LiLuSTe (P3m1), (11-20) surface, 8.2 Å film by DFT (LDA) (remark: doubtful: it includes the strain energy of another functional's geometry) -> surface formation energy 0.65 J m⁻²